Computed values

| formula | case | theory | remark | phonon frequency at 50% cumulative lattice thermal conductivity [THz] | phonon MFP at 50% thermal conductivity accumulation [nm] |
|---|---|---|---|---|---|
| β-silicon carbide | N_C, defects of charge +1 at 1×10²⁰ cm⁻³, 300 K, single-mode relaxation time approximation, no scattering by free electrons or holes | HSE06 (partly with r2SCAN force constants) + T-matrix and Boltzmann transport | the same calculation in r2SCAN missed its lab check on dopants that give free carriers; the defect's scattering is probably a little low; the change in the bonds probably reaches beyond the atoms calculated | 5.4 | 640 |